Calculated properties

crystal & space group & case & method & remark & highest optical phonon frequency at Γ [cm^-1] \\
\hline
GaSrN & P4/nmm & -3% uniaxial strain along [100] & r2SCAN & without LO-TO splitting & 698 \\